DFT results

| Crystal | System | Functional | Remark | Result |
|---|---|---|---|---|
| Si substituting for Co at the coincidence interface of B20 CoSi(001) with Ru(0001) | interfacial area of 0.96 nm² per antisite, 5:15 surface-cell matching, rotated 11.6°, strains of 2.5% and -1.4% applied to Ru | PBEsol | the same calculation in r2SCAN missed its lab check; an idealized interface, with no sites tried inside the Ru; the interface was relaxed in a higher electronic state; the conductor would break within itself first | Rice–Wang cohesion change ΔW_sep per antisite atom on the CoSi fracture surface (negative means embrittling, positive means strengthening) 0.01 eV |
| substitutional Cu on Al sites at the (101)[010] symmetric tilt grain boundary of θ-phase CuAl₂ | antisite coverage of 1 atom per 0.92 nm² | r2SCAN | not checked against measurements; a lower structure of the clean boundary exists | Rice-Wang embrittlement energy per antisite atom, negative if embrittling, antisite atom left where cleavage leaves it 0.58 eV; change in the work of separation per area (antisite atom left where the cleavage finds it) 0.10 J/m²; free-surface segregation energy from a substitutional site in bulk CuAl2 (negative if bound) (antisite atom left where the cleavage finds it) 0.04 eV |
| Al substituting for Ni at the coincidence interface of NiAl(110) with two sheets of graphene | one antisite atom every 1.04 nm², supercell of 9:20 surface cells, 30° in-plane rotation, 0.8% and -1.2% strain on the graphene side | rev-vdW-DF2 | the same calculation in r2SCAN missed its lab check; an idealized interface, with no sites tried inside the graphene | Rice–Wang cohesion change ΔW_sep per antisite atom on the NiAl fracture surface (negative means embrittling, positive means strengthening) 0.02 eV |
| Co-for-Si substitution at the Ti(0001)/Si-terminated CoSi₂(111) CSL interface | interfacial area of 0.86 nm² per antisite, 7:12 surface-cell matching, rotated 10.9°, strains of -2.2% and -2.2% applied to Ti | PBEsol | the same calculation in r2SCAN missed its lab check; an idealized interface, with no sites tried inside the Ti; the partner has distorted; the interface was relaxed in a higher electronic state; the conductor would break within itself first | Rice-Wang change in the work of separation per antisite atom, antisite on the Ti fracture surface (negative if embrittling) 0.56 eV |
| Si substituting for Ti at the metastable form of the coincidence interface of C54 TiSi2(001) with N-terminated wurtzite AlN(000-1) | 1 antisite per 0.79 nm², 4:9 surface-cell coincidence, twist 0.1°, AlN strain 2.5% and 1.9%, axes set so that a < b < c | PBEsol | the same calculation in r2SCAN missed its lab check; an idealized interface, with no sites tried inside the AlN; the clean interface may be only metastable; the conductor would break within itself first | Rice–Wang cohesion change ΔW_sep per antisite atom on the TiSi₂ fracture surface (negative means embrittling, positive means strengthening) -0.42 eV |
| Al substituting for Ni at the Σ3 (112)[1-10] symmetric tilt grain boundary in CsCl-type NiAl | one antisite atom per 0.80 nm² | r2SCAN | not checked against measurements | antisite-induced change in the ideal work of separation, per antisite atom, in the Rice-Wang model (negative if cohesion is weakened), antisite atom at the lowest-energy site on either fracture surface -1.27 eV; ΔW_sep per area (antisite at its most stable site on either fracture surface) -0.25 J/m^2; free-surface segregation energy of an antisite atom in NiAl, segregated to its energetically preferred site on either fracture surface (negative if bound) -1.77 eV |
| Si substituting for Ni at the coincidence interface of Si-terminated NiSi2(111) with Ta-terminated WC-type TaN(0001) | antisite areal density 1/0.88 nm⁻², 7:12 coincidence-site supercell, twisted by 10.9°, with -1% and -1% strain on TaN | PBEsol | the same calculation in r2SCAN missed its lab check; an idealized interface, with no sites tried inside the TaN; the conductor would break within itself first | Rice–Wang cohesion change ΔW_sep per antisite atom on the NiSi₂ fracture surface (negative means embrittling, positive means strengthening) 0.32 eV |
| Co substituting for Si at the coincidence interface of B20 CoSi(001) with bcc Ta(110) | one antisite atom per 1.15 nm², matched at 6:15 surface cells, rotated by 1°, Ta strained by 2.7% and -3.2% | r2SCAN | this method missed its lab check; an idealized interface, with no sites tried inside the Ta; a lower structure may exist; the host has moments that may be an artifact; the interface was relaxed in a higher electronic state; the conductor would break within itself first | Rice–Wang cohesion change ΔW_sep per antisite atom on the CoSi fracture surface (negative means embrittling, positive means strengthening) 0.66 eV; change in the work of separation per unit area, antisite atom on the CoSi fracture surface 0.09 J/m^2 |
| W substituting for Si at the (112)[1-10] symmetric tilt grain boundary in C11b WSi2 | one antisite atom per 0.82 nm² | r2SCAN | not checked against measurements | Rice-Wang embrittlement energy per antisite atom, negative if embrittling, antisite atom left where cleavage leaves it 0.19 eV; change in the work of separation per area (antisite atom left where the cleavage finds it) 0.04 J/m²; free-surface segregation energy from a substitutional site in bulk WSi2 (negative if bound) (antisite atom left where the cleavage finds it) -2.58 eV |
| Si substituting for Mo at the (112)[1-10] symmetric tilt grain boundary in C11b MoSi2 | one antisite atom per 0.82 nm² | PBEsol | not checked against measurements | antisite-induced change in the ideal work of separation, per antisite atom, in the Rice-Wang model (negative if cohesion is weakened), antisite atom at the lowest-energy site on either fracture surface -1.87 eV |
| Si substituting for W at the coincidence interface of tetragonal WSi2(110) with Ta-terminated WC-type TaN(0001) | one antisite atom per 0.71 nm², matched at 4:9 surface cells, rotated by 0.2°, TaN strained by 3.1% and 2.3% | PBEsol | the same calculation in r2SCAN missed its lab check; an idealized interface, with no sites tried inside the TaN; the conductor would break within itself first | Rice–Wang cohesion change ΔW_sep per antisite atom on the TaN fracture surface (negative means embrittling, positive means strengthening) -0.92 eV |
| Si substituting for Co at the Σ9 (221)[1-10] symmetric tilt grain boundary in fluorite CoSi2 | antisite coverage of 1 atom per 1.27 nm² | r2SCAN | not checked against measurements | Rice-Wang embrittlement energy per antisite atom, negative if embrittling, antisite atom left where cleavage leaves it -0.89 eV; change in the work of separation per area (antisite atom left where the cleavage finds it) -0.11 J/m²; free-surface segregation energy from a substitutional site in bulk CoSi2 (negative if bound) (antisite atom left where the cleavage finds it) -1.11 eV |